InGa₂PSbAs (No. 1) / r2SCAN / energy of mixing ΔE_mix (reference states: InGa₂PAs₂ and InGa₂PSb₂, both in space group Imm2): 12.07 meV atom⁻¹